Simulation summary

transition-state theory on optB88-vdW//r2SCAN+rVV10 predicts that tricarbonyl(trimethylenemethane)ruthenium adsorbed on a full inhibitor layer of butylamine (bound by BuNH2 → C4H10N* + ½ H2; 2.5 per nm²) on bare Ru(0001) surface (lateral cell area: 1.57 nm²) (remark: not checked against measurements; it binds more strongly between the inhibitors; with estimated vibrations) has an activation energy of non-dissociative desorption at 250 °C (Arrhenius) of 0.69 eV, a decadic logarithm of the molecular desorption rate constant in s⁻¹ at 150 °C of 9.3, a decadic logarithm of the molecular desorption rate constant in s⁻¹ at 250 °C of 10.9 and a decadic logarithm of the molecular desorption rate constant in s⁻¹ at 350 °C of 11.9.

transition-state theory on HSE06-D3(BJ)//r2SCAN+rVV10 predicts that HfCl4 adsorbed on a full inhibitor layer of 1,2-ethanedithiol (bound by ethanedithiol + NH2* → C2H5S2* + NH3; 3.4 per nm²) on non-crystalline Si₃N₄ with 4.3 surface NH₂ and 4.3 surface NH per square nanometer (lateral cell area: 1.16 nm²) (remark: not checked against measurements; one patch of a glass that a learned potential made; the reference layer relaxed to a lower form; the slab has a lower form; with estimated vibrations) has an activation energy of non-dissociative desorption at 250 °C (Arrhenius) of 1.24 eV, a decadic logarithm of the molecular desorption rate constant in s⁻¹ at 150 °C of 2.6, a decadic logarithm of the molecular desorption rate constant in s⁻¹ at 250 °C of 5.4 and a decadic logarithm of the molecular desorption rate constant in s⁻¹ at 350 °C of 7.4.

transition-state theory on rev-vdW-DF2//r2SCAN+rVV10 predicts that aniline adsorbed on (101) surface of α-cristobalite SiO₂ at a coverage of 4.9 OCH₃ nm⁻² (lateral cell area: 1.63 nm²) (remark: not checked against measurements) has an activation energy of non-dissociative desorption at 250 °C (Arrhenius) of 0.45 eV, a decadic logarithm of the molecular desorption rate constant in s⁻¹ at 150 °C of 11.5 and a decadic logarithm of the molecular desorption rate constant in s⁻¹ at 250 °C of 12.5.

transition-state theory on optB88-vdW//r2SCAN+rVV10 predicts that MoOCl4 adsorbed on a full inhibitor layer of butanal (bound by butanal → C4H7O* + ½ H2; 4.0 per nm²), less one molecule per cell, on bare W(110) surface (lateral cell area: 1.48 nm²) (remark: not checked against measurements; with estimated vibrations) has an activation energy of non-dissociative desorption at 400 °C (Arrhenius) of 3.42 eV, a decadic logarithm of the molecular desorption rate constant in s⁻¹ at 250 °C of -15.1, a decadic logarithm of the molecular desorption rate constant in s⁻¹ at 400 °C of -7.7 and a decadic logarithm of the molecular desorption rate constant in s⁻¹ at 550 °C of -3.0.

transition-state theory on rev-vdW-DF2//r2SCAN+rVV10 gives Mo(CO)6 adsorbed on a full inhibitor layer of ethanol (bound by EtOH + OH* → C2H5O* + H2O; 5.4 per nm²), less one molecule per cell, on amorphous Al₂O₃ with 7.2 OH/nm² (lateral cell area: 1.11 nm²) (remark: not checked against measurements; one patch of a glass that a learned potential made; the slab has a lower form; with estimated vibrations) an activation energy of non-dissociative desorption at 250 °C (Arrhenius) of 0.54 eV, a decadic logarithm of the molecular desorption rate constant in s⁻¹ at 150 °C of 10.8, a decadic logarithm of the molecular desorption rate constant in s⁻¹ at 250 °C of 12.0 and a decadic logarithm of the molecular desorption rate constant in s⁻¹ at 350 °C of 12.9.